DFT results

DFT (r2SCAN) gives Pu2Ga [P63/mmc] an absorption length at 30.4 nm (TDDFT) of 16.8 nm, an absorption length at 58.4 nm (TDDFT) of 12.9 nm, a 30.4 nm reflectivity calculated with time-dependent DFT of 1.11 % and a 58.4 nm reflectivity calculated with time-dependent DFT of 3.1 %.
DFT (r2SCAN) predicts that PuIr3B2 [P6/mmm, No. 191] has an absorption length at 30.4 nm (TDDFT) of 13.2 nm, an absorption length at 58.4 nm (TDDFT) of 5.5 nm, a 30.4 nm reflectivity calculated with time-dependent DFT of 2.47 % and a 58.4 nm reflectivity calculated with time-dependent DFT of 18.7 %.
DFT (r2SCAN) predicts that Zr2SnSi3 [C2221] has an absorption length at 30.4 nm (TDDFT) of 14.8 nm, an absorption length at 58.4 nm (TDDFT) of 81.5 nm, a 30.4 nm reflectivity calculated with time-dependent DFT of 1.12 % and a 58.4 nm reflectivity calculated with time-dependent DFT of 4.3 %.
DFT (r2SCAN) gives InIr2O6 [P2_1/m, No. 11] an absorption length at 30.4 nm (TDDFT) of 11.0 nm, an absorption length at 58.4 nm (TDDFT) of 7.1 nm, a 30.4 nm reflectivity calculated with time-dependent DFT of 1.89 % and a 58.4 nm reflectivity calculated with time-dependent DFT of 10.3 %.